DFT results

a-SiO2 with an areal fluorine density of 4.1×10¹⁴ cm⁻², etch step (*O)2SiF2 + Cl2(g) → (*O)SiClF2 + *OCl (Cl2 breaking the Si-O back bond; once the site has reacted with 1 HF), Si site with initial d(Si–F) = 1.56, 1.57 Å and d(Si–O) = 1.60, 1.60 Å, 1.45 nm² supercell
functional: RPBE//r²SCAN+rVV10
remark: not checked against measurements; one patch of a glass that a learned potential made; one site of one small amorphous model; the surface is metastable, as it has a lower form
binding energy of the reactant on the surface before reaction (negative if bound): 0.25 eV
reaction energy from the separated reactants to the product: 2.13 eV
ΔE_rxn (separated reactants → product, most favourable site found): 1.42 eV

Ge(111):H with one H per top Ge, etch step (*Ge)GeBr3 + Br(g) → *Ge• + GeBr4(g) (Br• breaking the last Ge-Ge back bond; once the site has reacted with 2 HBr), surface unit cell of 1.25 nm²
functional: RPBE//r²SCAN+rVV10
remark: not checked against measurements; without the halogen atom's spin-orbit coupling
binding energy of the reactant on the surface before reaction (negative if bound): -0.22 eV
reaction energy ΔE = E(separated products) − E(separated reactants): -2.33 eV

Si(100)-(2×1), with one Cl on each dimer atom, etch step Cl(g) → Cl (on its neighbour Si), with none of the surface's bonds parted (the first reaction of Cl• near the C-Si back bond of (*Si)2(*SiCl)CCl; C in place of the reacting Si atom), 1.18 nm² cell
functional: HSE06-D3(BJ)//r²SCAN+rVV10 with a ωB97M-V cluster correction
remark: not checked against measurements; without the halogen atom's spin-orbit coupling
binding energy of the reactant on the surface before reaction (negative if bound): -0.24 eV